DFT results

crystal & symmetry & method & volume [Å³/atom] \\
\hline
Ga$_{2}$SbBi & I-42d, no. 122 & PET-MAD-S 1.6+D3(BJ) (machine-learned potential) & 30 \\
wolframite-type ScTaO$_{4}$ & P2/c, no. 13 & DFT (PBE) & 12 \\
AsP & R3m, no. 160 & DFT-LDA & 18 \\
HfZrO$_{4}$ & I-4m2, no. 119 & DFT (PBEsol) & 14 \\